Computed values

gas-phase dissociation n-C3F7⁺ → C2F5⁺ + CF2, parent molecule: heptafluoropropyl radical / ωB97M-V//ωB97X-D3(BJ) (remark: not checked against measurements) / dissociation energy at 0 K 2.32 eV
gas-phase protolysis Cu(acac)2 + N2H4 → Cu(NH2NH)(acac) + Hacac, Hacac: acetylacetone (enol), acac: acetylacetonate / PBE0-D3(BJ)//ωB97X-D3(BJ) (remark: the same calculation in ωB97M-V missed its lab check on transition metals' reaction enthalpies) / reaction enthalpy at 298 K 68.0 kJ/mol
ZrC [Fm-3m], cleavage on the (100) plane, zirconium and carbon in the top layer of each fracture surface, split between planes spaced 2.36 Å apart / DFT (r2SCAN) / rigid separation energy (at a rigid opening of 1.05 Å) 2.238 J/m² / rigid separation energy (at a rigid opening of 1.4 Å) 2.758 J/m² / rigid separation energy (at a rigid opening of 1.9 Å) 3.183 J/m² / rigid separation energy (at a rigid opening of 2.6 Å) 3.437 J/m² / rigid separation energy (at a rigid opening of 3.6 Å) 3.546 J/m² / rigid separation energy (rigidly separated, far apart) 3.580 J/m²
heavily N-doped 4H-SiC (P6_3mc) with 6.25% substitution on the Si sublattice (3.0×10²¹ cm⁻³), neutral impurity under periodic boundary conditions, cubic-like (k) site surrounded by 4 C, site-symmetry group m (Cs), cell held at the undoped r2SCAN lattice, without spin-orbit coupling / LAK on r2SCAN geometries (remark: not checked against measurements; another form is close in energy, and other methods may prefer it; the valence band edge is ill-defined) / calculated mean energy of the majority-spin N p level in the gap (above the valence band edge) 0.86 eV / calculated bottom of the majority-spin N p level in the gap (above the valence band edge) 0.55 eV / calculated top of the majority-spin N p level in the gap (above the valence band edge) 1.14 eV / filling of the majority-spin N p level in the gap 100 % / share on N of the majority-spin N p level in the gap 33 %
body-centered cubic Ta, substitutional Co impurity / DFT (r2SCAN) / local moment on the solute 1.4 μB / change in the total moment from the defect 0.2 μB
alpha-quartz SiO2 [P3221], Ge on Si's site next to interstitial O, charge +2, spin 1, about C1 symmetry, nucleus: Ge with 4 O at 1.69 to 1.91 Å, part of the defect, 3.3 Å from the atom with the most spin / r2SCAN on HSE06 geometries (remark: the isotropic part lacks core polarization) / isotropic ⁷³Ge hyperfine coupling a 0.41 MHz / axial ⁷³Ge hyperfine coupling b (A∥ = a + 2b) -0.07 MHz
CH3CHCH2 on Co/Si-terminated CoSi2(110) / rev-vdW-DF2 / zero-point energy change on adsorption 0.05 eV / net Bader charge on the adsorbate -1.16 e / work function change on adsorption (one adsorbate per 1.21 nm²) -0.32 eV / highest harmonic wavenumber of the adsorbate 2992 cm-1
thermal ALD of Mo on Mo(110) from MoCl4, then Zn(C2H5)2, doses: 10 Pa for 2 s then 100 Pa for 10 s, with 5 s purges / a mean-field microkinetic model on RPBE//rev-vdW-DF2 (worse than guessing on published processes) (remark: this model missed its lab check; self-limited growth, with solid C favoured) / net Mo growth per cycle (200 °C) 3.5 atoms/nm²